DFT results

According to r2SCAN+U, Bi$_5$Fe$_2$O$_{12}$ [C2/m, #12] has a bulk elastic modulus of 132 GPa.
At the DFT (r2SCAN) level, BaMg$_2$Sb$_2$ [P$\bar{3}$m1, #164] shows a bulk elastic modulus of 40 GPa.